Computed values

1. Ta2W3CN4 (space group #187): DFT (LDA) density of states within about 0.2 eV of the Fermi level 0.418 states/eV per atom
2. InNiSb (space group #216): LDA (VWN) density of states within about 0.2 eV of the Fermi level 0.380 states/eV per atom, mean Fermi velocity 7.508 10⁵ m/s
3. Ti2CuGe (space group #123): N12 density of states within about 0.2 eV of the Fermi level 0.995 states/eV per atom, mean Fermi velocity 2.540 10⁵ m/s
4. LaNi2Ga2 (space group I4/mmm): hybrid DFT (HSE06) density of states within about 0.2 eV of the Fermi level 0.685 states/eV per atom
5. LaPt4Zn2 (space group #139): DFT (r2SCAN) density of states within about 0.2 eV of the Fermi level 0.450 states/eV per atom
6. orthorhombic PtSi (space group Pnma), +3% biaxial strain in the (100) plane: mBEEF density of states within about 0.2 eV of the Fermi level 0.255 states/eV per atom, energy relative to the unstrained cell 25.60 meV/atom, mean in-plane stress, positive in tension 9.003 GPa
7. TaVSn (space group #74), on the lattice of TaVAl: WC density of states within about 0.2 eV of the Fermi level 0.751 states/eV per atom
8. Ta2CrIr (space group #123), -2.4% biaxial strain in the (001) plane: LAK density of states within about 0.2 eV of the Fermi level 0.657 states/eV per atom, mean Fermi velocity 3.685 10⁵ m/s, energy relative to the unstrained cell 16.99 meV/atom, mean in-plane stress, positive in tension -6.304 GPa
9. TaSn (space group #198): DFT (r2SCAN) density of states within about 0.2 eV of the Fermi level 0.335 states/eV per atom, shear modulus (Hill average) 44.52 GPa, Young's modulus (Hill average) 122.0 GPa, elastic constant C11 236.0 GPa, elastic constant C12 116.0 GPa, elastic constant C44 36.39 GPa
10. TiTa2VC3 (space group #160): DFT (PBEsol) density of states within about 0.2 eV of the Fermi level 0.617 states/eV per atom
11. TaPd2Al (space group #123), -1% biaxial strain in the (001) plane: DFT (LDA) density of states within about 0.2 eV of the Fermi level 0.604 states/eV per atom, mean Fermi velocity 5.054 10⁵ m/s, energy relative to the unstrained cell 2.018 meV/atom, mean in-plane stress, positive in tension -1.929 GPa
12. CaCuP (space group #194): r2SCAN-L (remark: doubtful: the average over energy may be far from the value at the Fermi level itself, and can even change the other way) density of states within about 0.2 eV of the Fermi level 0.087 states/eV per atom